Computed values

crystal, space group, system, functional, remark, result
Na interstitial in a-Ta4N5, -, "initial guess: largest voids, structure relaxed, mean across sites", RPBE on r2SCAN geometries, not checked against measurements; a learned potential made the glass; the glass settled further at some sites, solution energy with bulk sodium as the reference state 0.40 eV
HBr on the (0001) face of hydroxylated hexagonal La2O3 with 10.0 OH/nm², -, molecularly adsorbed at 0.83 per nm², r2SCAN+rVV10, "one of several forms of this termination; the surface is metastable, as it has a lower form; at best metastable, as a reacted form is lower in r2SCAN+rVV10", surface distortion energy 0.03 eV; E_def(adsorbate) 0.00 eV; ΔE_int of the deformed adsorbate and slab -0.37 eV; nonlocal vdW term of the adsorption energy -0.18 eV; ΔE_ZPE on adsorption 0.04 eV; highest harmonic ν̃ of the adsorbate 2560 cm^-1
zirconium(III) nitride, "Fm-3m, No. 225", "shear plane (111), shear direction [11-2], remaining stresses zero", r2SCAN, past the first instability in r2SCAN, effective elastic constant of the slowest sound wave at shear strain γ = 28% 29.9 GPa; effective elastic constant of the slowest sound wave at shear strain γ = 31.5% 14.4 GPa; effective elastic constant of the slowest sound wave at shear strain γ = 35% 2.6 GPa
"thermal ALD of CoSi on Co/Si-terminated CoSi(100) from Co(Me-amd)2, then SiH3Cl", -, "doses: 10 Pa for 2 s then 100 Pa for 10 s, with 5 s purges, Me-amd: N,N'-dimethylacetamidinate", a mean-field microkinetic model on r2SCAN+rVV10//rev-vdW-DF2 (worse than guessing on published processes), "this model missed its lab check; growth from the precursor alone may be false; the precursor already loosens a ligand as it lands; the model has no sink for the precursor's carbon, so any that stays limits growth; the precursor may be bound too weakly, as this method favours another spin; the slab's lower magnetic state isn't used; unlimited, CVD-like growth from an endless supply of gas, off the film's composition, with solid C favoured", net per-cycle Co growth at 300 °C 310 atoms/nm²; net per-cycle Si growth at 300 °C 620 atoms/nm²; net per-cycle Co growth at 400 °C 5100 atoms/nm²; net per-cycle Si growth at 400 °C 10000 atoms/nm²
atomic Cl adsorbed on Si-terminated tetragonal MoSi2(112) precovered with 9.7 F per nm², -, 1.24 nm² cell, r2SCAN+rVV10//rev-vdW-DF2, "the same calculation in rev-vdW-DF2 missed its lab check on clean surfaces; the surface itself rearranges; the layer rearranges into a higher form than its reference, and a lower one may exist; may include a further rebuilding of the surface", ΔE_ads (negative for stable adsorption) -2.94 eV; change in adsorption energy relative to the clean surface (positive = weaker binding) 0.94 eV
B2H6 on an a-Al2O3 surface with an OH density of 7.2 nm⁻², -, molecularly adsorbed at 0.90 per nm², ωB97M-V//r2SCAN+rVV10, "not checked against measurements; one small patch, and a learned potential made the glass; the surface is metastable, as it has a lower form; at best metastable, as a reacted form is lower in r2SCAN+rVV10", binding energy to the surface (negative if bound) -0.53 eV
amorphous In-Ga-Zn oxide (In:Ga:Zn = 3:1:1), -, "In atom (bonded to 6 O; 2.67 Å from the defect) at interstitial H (charge -1; as a hydroxyl; nearest metals In at 2.7 Å, In at 2.8 Å, In at 2.9 Å, Ga at 2.9 Å and Zn at 3.1 Å)", LAK on r2SCAN geometries, "such values missed their lab check, which had only other elements; a learned potential made the glass; it may ionize in a larger cell; metals trap two of the electrons, and in HSE06 such forms are almost never as stable as charge +1; includes a lasting rearrangement of the glass", ¹¹⁵In nuclear quadrupole coupling constant (C_Q) 242 MHz
H2S adsorbate on the clean (111) surface of gold, -, molecularly adsorbed at 0.86 per nm², rev-vdW-DF2, the real surface's reconstruction is left out, shortest S(adsorbate)-Au(surface) bond length 2.67 angstrom
bare non-crystalline InGaZnO4, -, "surface Zn atom (bonded to 3 O, and to C of the adsorbate; 1.7 Å below the adsorbate-free surface's top heavy atom) beside intact adsorbed Pt(MeCp)Me3, surface concentration Γ = 0.86 nm⁻²", HSE06 ΔSCF on r2SCAN+rVV10 geometries, "its lab check passed, but had no case like this; one small patch, and a learned potential made the glass", Zn 2p3/2 CLS relative to the substrate component 0.24 eV
gas-phase reaction GeH3(iPr) → GeH3 + iPr, -, -, a collision-limit estimate on CCSD(T)//PBE0-D3(BJ), not checked against measurements, upper bound on log10(k∞/s⁻¹) at 200 °C -14.5; upper bound on log10(k∞/s⁻¹) at 300 °C -8.7; upper bound on log10(k∞/s⁻¹) at 400 °C -4.6
m-Hf0.5Zr0.5O2 (space group P21/c) with substitutional Ta at 6.25% of cation sites and N at 3.12% of anion sites, -, "zero stress, one Hf15Zr15Ta2O62N2 special quasirandom structure (SQS)", r2SCAN+rVV10, not checked against measurements, energy relative to the polar o-phase (Pca2_1) -45.2 meV per formula unit
V grown pseudomorphically on the clean ZrN(100) surface, -, -, PBEsol, the same calculation in r2SCAN+rVV10 missed its lab check on wetting, formation energy per atom of monolayer 1 relative to the unstrained bulk metal (negative = wetting) 1.39 eV; incremental formation energy per atom of layer 2 vs. unstrained bulk metal -0.63 eV; incremental formation energy per atom of layer 3 vs. unstrained bulk metal 0.12 eV; areal energy cost of depositing the first monolayer from the bulk metal (negative if favorable) 2.13 J/m^2